Simulation summary

GaN(0001), with NH2 on three in four of the top Ga atoms and NH3 on the rest, etch step *Ga + *NH2 + HF(g) + HF(g) → *Ga-F + HF(g) + NH3(g) (HF turning NH2 into NH3, with a second HF as the proton's relay), 1.05 nm² cell by transition-state theory on rev-vdW-DF2//r2SCAN+rVV10 (remark: not checked against measurements; a barrierless path may exist; a higher saddle may lie on the way; the polar slab has an unscreened field; the saddle covers only a later part of the step) → log10(k/s⁻¹) from the start of the reaction path at 25 °C -13.1, log10(k/s⁻¹) from the start of the reaction path at 250 °C -2.2, log10(k/s⁻¹) from the start of the reaction path at 600 °C 3.6